DFT results

compound, symmetry, system, method, remark, result, experiment
CuNiCl6, R-3, -, optB88-vdW, -, density of states within about 0.2 eV of the Fermi level 1.248 states/eV per atom, -
WSi4C5, P3m1, -, rMS-RPBEl, -, density of states within about 0.2 eV of the Fermi level 0.172 states/eV per atom, -
NpP, P-6m2, -, LDA (VWN), -, density of states within about 0.2 eV of the Fermi level 2.911 states/eV per atom; mean Fermi velocity 1.057 10⁵ m/s; spin polarisation near the Fermi level 89.10 %; largest spin moment on one atom 3.420 μB, "NpP (NaCl type, Fm-3m): ordered moment 2.3 μB (for Np, larger of two moments in 3+3- structure)"
AlGaRh2V2, P-6m2, -, r2SCAN meta-GGA, -, density of states within about 0.2 eV of the Fermi level 0.515 states/eV per atom, -
Al4TlRh5, P4/mmm, sheared by +1.2% between the [100] and [001] axes, GGA-PBEsol, -, density of states within about 0.2 eV of the Fermi level 0.269 states/eV per atom; energy relative to the unstrained cell 0.368 meV/atom; shear stress 0.690 GPa, -
MnPt4Ru5, P4/mmm, using the Fe5Pt4Mn cell parameters, r2SCAN meta-GGA, -, density of states within about 0.2 eV of the Fermi level 1.182 states/eV per atom, -
AuCuO2, R-3m, -, AM05+U, -, density of states within about 0.2 eV of the Fermi level 0.442 states/eV per atom; mean Fermi velocity 3.408 10⁵ m/s, -
Rh2CoPtAl4, R-3m, +2% biaxial strain in the (0001) plane, HISS, -, density of states within about 0.2 eV of the Fermi level 0.142 states/eV per atom; spin polarisation near the Fermi level 27.68 %; largest spin moment on one atom 1.709 μB, -
PtAg2Au2, Cm, on the lattice of PtCd2Ag2, AM05, -, density of states within about 0.2 eV of the Fermi level 0.321 states/eV per atom, -
SbAlB2P4, P3m1, on the lattice of GaAlB2P4, rVV10, -, density of states within about 0.2 eV of the Fermi level 0.472 states/eV per atom, -
Al3Ti2Hf2, P6/mmm, -, r2SCAN meta-GGA, -, density of states within about 0.2 eV of the Fermi level 0.438 states/eV per atom, -
TaZrHfSe6, Cm, using the HfZrTaS6 cell parameters, HISS, -, density of states within about 0.2 eV of the Fermi level 0.212 states/eV per atom, -
RuCo2Si2, R3m, using the Co2NiSi2 cell parameters, GGA-PBEsol, "doubtful: the average over energy may be far from the value at the Fermi level itself, and can even change the other way", density of states within about 0.2 eV of the Fermi level 0.704 states/eV per atom, -
Mn5Al, Cmmm, -, DFT-LDA, -, density of states within about 0.2 eV of the Fermi level 1.204 states/eV per atom; spin polarisation near the Fermi level 50.62 %; largest spin moment on one atom 2.282 μB, -
AlCuCo, I4mm, under 8 GPa, HSE06 hybrid DFT, -, density of states within about 0.2 eV of the Fermi level 0.258 states/eV per atom; mean Fermi velocity 7.468 10⁵ m/s, -
AlMnLa2O6, P4/mmm, -, WC, -, density of states within about 0.2 eV of the Fermi level 0.182 states/eV per atom; spin polarisation near the Fermi level 81.99 %; largest spin moment on one atom 3.127 μB, -
CaMg, Pm-3m, -, DFT-LDA, -, density of states within about 0.2 eV of the Fermi level 0.896 states/eV per atom; shear modulus (Hill average) 15.60 GPa; Young's modulus (Hill average) 39.61 GPa; elastic constant C11 37.20 GPa; elastic constant C12 24.40 GPa; elastic constant C44 27.88 GPa, -
NiPt3, P4/mmm, "under uniaxial strain of +1.6% in the [001] direction, other dimensions fixed", MS-B86bl, -, "density of states within about 0.2 eV of the Fermi level 0.949 states/eV per atom; mean Fermi velocity 4.391 10⁵ m/s; spin polarisation near the Fermi level -10.12 %; largest spin moment on one atom 1.053 μB; energy relative to the unstrained cell 3.500 meV/atom; uniaxial stress, positive in tension 5.361 GPa", -
ScSrO3, Pm-3m, -, SCAN, -, density of states within about 0.2 eV of the Fermi level 0.949 states/eV per atom, -
InAg4Sc5, P4/mmm, -, WC, -, density of states within about 0.2 eV of the Fermi level 0.865 states/eV per atom, -
NiCo2GeSi2, P4/mmm, -, DFT-LDA, -, density of states within about 0.2 eV of the Fermi level 0.701 states/eV per atom; spin polarisation near the Fermi level -16.05 %; largest spin moment on one atom 0.234 μB, -
SnHg2S2Te, I4/mmm, -, DFT-LDA, -, density of states within about 0.2 eV of the Fermi level 0.293 states/eV per atom, -
LiGe2, R-3m, -, r²SCAN-L, -, density of states within about 0.2 eV of the Fermi level 0.347 states/eV per atom; mean Fermi velocity 6.802 10⁵ m/s, -
AgCu8, P-31m, +0.5% uniaxial strain along [1-100], r2SCAN meta-GGA, "doubtful: the k-mesh, or the interpolation on it, may be too coarse", density of states within about 0.2 eV of the Fermi level 0.251 states/eV per atom, -